{"formula": "bare Pnma-NiSi(010) (b < a, c)", "case": "reaction MoO2Cl2 → MoO2Cl* + Cl* at a full inhibitor layer of butanethiol (bound by BuSH → C4H9S* + H*; 4.4 per nm²), less one molecule per cell,, lateral cell area 1.13 nm², under 10 Pa of gas", "xc": "transition-state theory on r²SCAN+rVV10", "remark": "not checked against measurements; from a constrained structure, not a true saddle; the reference layer relaxed to a lower form; the slab has a lower form; the top may be a constrained point on the way into the layer; with estimated vibrations", "common logarithm of the net per-site reaction rate in s⁻¹ at 250 °C, competition from other reactions ignored": 3.0, "common logarithm of the net per-site reaction rate in s⁻¹ at 400 °C, competition from other reactions ignored": 2.3, "common logarithm of the net per-site reaction rate in s⁻¹ at 550 °C, competition from other reactions ignored": 1.7}
{"formula": "bare Cu(110) slab", "case": "reaction Ru(tmm)(CO)3 → C7H5O3Ru* + H* (by C-H scission; Ru(tmm)(CO)3 = tricarbonyl(trimethylenemethane)ruthenium), lateral cell area 1.08 nm², under 10 Pa of gas", "xc": "transition-state theory on rev-vdW-DF2//r²SCAN+rVV10", "remark": "this method missed its lab check on sticking probabilities; a higher saddle may lie on the way; assumes that the H is carried off; the adsorbed molecule has a nearly broken bond; with estimated vibrations", "common logarithm of the net per-site reaction rate in s⁻¹ at 150 °C, competition from other reactions ignored": 1.2, "common logarithm of the net per-site reaction rate in s⁻¹ at 250 °C, competition from other reactions ignored": 3.5, "common logarithm of the net per-site reaction rate in s⁻¹ at 350 °C, competition from other reactions ignored": 4.1, "common logarithm of the net per-site reaction rate in s⁻¹ at 450 °C, competition from other reactions ignored": 4.1}